With rev-vdW-DF2, we obtain for a parallel bilayer of Bi2SeTe2 midway between AbCaB CaBcA and AbCaB AbCaB stacking (sites lettered from the bottom, anions in capitals) (remark: not checked against measurements; sensitive to the choice of valence shells) an energy relative to AbCaB CaBcA stacking of 47.07 meV per unit cell and an interlayer spacing between the facing atomic planes of 3.179 Å. With r2SCAN+rVV10, we obtain for a parallel bilayer of Bi2Te3 in AbCaB BcAbC stacking (sites lettered from the bottom, anions in capitals) (remark: not checked against measurements) an energy relative to AbCaB CaBcA stacking of 135.25 meV per unit cell and an interlayer spacing between the facing atomic planes of 3.997 Å. Calculations on a parallel bilayer of Sb2Te3 in AbCaB BcAbC stacking (sites lettered from the bottom, anions in capitals) with optB86b-vdW (remark: not checked against measurements; sensitive to the choice of valence shells) yield an energy relative to AbCaB CaBcA stacking of 170.92 meV per unit cell and an interlayer spacing between the facing atomic planes of 3.821 Å.